First-principles data

Compound; Space group; Theory; Atomic volume [A^3/atom]
Hg2CdSeTe2; C2; GGA-PBEsol; 28.7
Ti4Mo; I4/m; EAM (force field); 17.2
WCo2Ni; I4/mmm; rev-vdW-DF2; 11.5
GaCuPt2Sr; I-4m2; r²SCAN; 19.4
CrRu3; Pmmn; r²SCAN+rVV10; 12.9
PdYAs; P63mc; r²SCAN; 20.0
ZnMg2O3; P4/nmm; SevenNet-l3i5 (machine-learned potential); 9.8
ZnCu4La5; P4/mmm; PET-OMat-S (machine-learned potential); 24.9